Simulation summary

Q: What does PBEsol give for a Zn dopant on an Al site in rhombohedral ordered Ga0.5Al0.5As0.5Sb0.5 (No. 160) (1 out of 7)?
A: The substitution energy is 0.47 eV.

Task: estimate the LDA result for a Ta dopant on a Ti site in orthorhombic titanium orthosilicate (No. 65) (1 out of 4).
Answer: substitution energy 0.60 eV

Q: What does PBE+rVV10L give for a Pb dopant on an In site in cubic ordered InSb0.75As0.25 (No. 215) (1 out of 16) (remark: doubtful: it includes the strain energy of another functional's geometry)?
A: The substitution energy is 0.72 eV.

Q: What does PBEsol give for a Nb dopant on a Sn site in tetragonal Cs2SnBrI5 (No. 107) (1 out of 4)?
A: The substitution energy is -0.72 eV.

Task: estimate the LDA result for a Ge dopant on a P site in cubic Al4P3N (No. 215) (1 out of 12) (remark: doubtful: it includes the strain energy of another functional's geometry).
Answer: substitution energy 2.12 eV

Q: What does MACE-MPA-0 (machine-learned potential) give for Cd substituting for Al in Ga3AlO6 (R3) (1 in 4)?
A: The substitution energy is 6.79 eV.

Q: What does MS2 give for a B dopant on a Si site (next to 4 Ge) in monoclinic ordered Ge0.4Si0.6 (No. 12) (1 out of 18) (remark: doubtful: it includes the strain energy of another functional's geometry)?
A: The substitution energy is 1.01 eV.

Task: estimate the PBE+D3(BJ) result for a Cl dopant on a S site (site 2 of 2) in trigonal SnSSe (No. 156) (1 out of 8).
Answer: substitution energy -0.35 eV

Task: estimate the r2SCAN result for a Bi dopant on a Sn site in chalcopyrite zinc tin diphosphide (No. 122) (1 out of 8).
Answer: substitution energy 1.53 eV

Q: What does PBEsol give for a Cd dopant on a B site (site 1 of 4) in trigonal GaB2As3 (No. 156) (1 out of 16)?
A: The substitution energy is 0.74 eV.

Task: estimate the MACE-MPA-0 (machine-learned potential) result for a Si dopant on a P site in beta-trilithium phosphate (1 out of 4).
Answer: substitution energy 1.01 eV

Q: What does SevenNet-l3i5 (machine-learned potential) give for Sb substituting for Ga in In3GaAlP5 (R3m) (1 in 4)?
A: The substitution energy is 1.21 eV.

Task: estimate the SevenNet-l3i5 (machine-learned potential) result for substitutional Hf in copper (1 out of 27).
Answer: substitution energy 0.28 eV

Task: estimate the MACE-MPA-0 (machine-learned potential) result for Pd substituting for Pt in PtTe (R-3m) (1 in 14) (remark: doubtful: it includes the strain energy of another functional's geometry).
Answer: substitution energy 0.17 eV

Task: estimate the PBEsol result for a S dopant on a Bi site in tetragonal Tl2SbBi (No. 123) (1 out of 8).
Answer: substitution energy 0.23 eV

Task: estimate the LDA result for an Ag dopant on a Ca site in orthorhombic CaZnF4 (No. 65) (1 out of 4) (remark: doubtful: it includes the strain energy of another functional's geometry).
Answer: substitution energy 9.22 eV